## dehydrated amorphous SiO2 with 1.4 free OH groups per nm² and strained, exposed Si atoms, reaction O-H* + B2H6 → O-B2H5* + H2, in-plane cell area 1.45 nm², pressure of the gas 10 Pa
transition-state theory on optB88-vdW//r2SCAN+rVV10 results
remark: r2SCAN+rVV10 missed its lab check on sticking probabilities; one patch of a glass that a learned potential made; other bonds change too; the slab has a lower form; with estimated vibrations
log10 of the site-normalized net reaction rate in s⁻¹ at 150 °C, with competing channels neglected: -6.9
log10 of the site-normalized net reaction rate in s⁻¹ at 250 °C, with competing channels neglected: -5.4
log10 of the site-normalized net reaction rate in s⁻¹ at 350 °C, with competing channels neglected: -4.3
log10 of the site-normalized net reaction rate in s⁻¹ at 450 °C, with competing channels neglected: -3.5